First-principles data

crystal; case; theory; remark; valence band maximum below the vacuum level [eV]
BiSbTe3; sheet; LDA; -; 5.3
VTeSe; ultrathin sheet; PBE+D3(BJ); doubtful; 4.9
SnS2 (tin disulfide); ultrathin sheet; PBEsol+D3(BJ); -; 7.1
WS2 (tungsten disulfide); ultrathin sheet, two layers, parallel, S over W; optB88-vdW; doubtful; 5.5
Sb2SeTe2; ultrathin sheet, two layers, turned 180°, Te over Sb; HSE06@PBE; doubtful; 5.3
Al2TeSe; ultrathin sheet; PBEsol+D3(BJ); doubtful; 5.2
AsSbSe2Te; ultrathin sheet, two layers, turned 180°, Se over Te; PBE+D3(BJ); doubtful; 5.2
In2SeS; ultrathin sheet, two layers, turned 180°, Se over a hollow; LDA; doubtful; 6.2
GaSe (gallium selenide); ultrathin sheet, two layers, turned 180°, Se over Se; LDA; -; 5.8
CdF2; sheet, two layers, turned 180°, F over F; PBE+D3(BJ); -; 8.8
ZrSSe; ultrathin sheet, two layers, parallel, S over Se; PBE+D3(BJ); doubtful; 5.8
Sb2SSeTe; sheet, two layers, parallel, Te over Se; r²SCAN+D3(BJ); doubtful; 6.0
PtSSe; ultrathin sheet, two layers, parallel, Se over Pt; PBE; doubtful; 6.1
WSeTe; ultrathin sheet, two layers, turned 180°, Se over Te; RPBE; doubtful; 3.9
ZrS2 (zirconium disulfide); ultrathin sheet, two layers, parallel, S over a deeper S; SCAN; -; 6.7
WSTe; sheet; LDA; doubtful; 4.6